Simulation summary

(001)-oriented rock salt aluminum nitride surface, thickness t = 4.0 Å by DFT-r2SCAN -> electron affinity 1.6 eV; vs experiment: AlN (P63mc): electron affinity 1.9 eV
SiGe (P63mc) by WC -> theoretical widest gap near the Fermi level 0.274 eV, theoretical gap between filled and empty levels 0.274 eV; vs experiment: Si0.5Ge0.5 (alloy, amorphous): optical gap 1.45 eV (film, hydrogenated a-Si,Ge:H, about 50 at.% Ge, glow discharge, Tauc plot)
1T-PtSSe, nanosheet, 3 monolayers by DFT-PBE (remark: doubtful) -> density of states within about 0.2 eV of the Fermi level 0.152 states/eV per atom
(001)-oriented wolframite indium tantalate surface, thickness t = 10.4 Å by DFT-PBE -> surface energy 1.2 J/m2
hexagonal La2Si3O9 (#176), neutral oxygen self-interstitial (O_i), 28-atom supercell by HSE06@PBE -> theoretical widest gap near the Fermi level 6.715 eV, theoretical gap between filled and empty levels 6.715 eV
rhombohedral Al2CS (#160), arsenic replacing carbon (As_C), at a (0001) biaxial strain of -2% (ordered structure's axes), site fraction 1/7 by DFT (LDA) -> substitution energy 0.0 eV
orthorhombic ordered In0.25Ga0.75Sb (#38), neutral gallium self-interstitial (Ga_i), 32-atom supercell, referenced to the pure elements by DFT-PBE (remark: doubtful) -> formation energy 1.1 eV
(010)-oriented monoclinic ordered Hf0.5Zr0.5Si surface (#11), thickness t = 7.6 Å by DFT-PBE -> mean distance to the nearest neighbour 2.552 Å, distance between the film's outermost nuclei 5.828 Å, shortest distance between two atoms 2.413 Å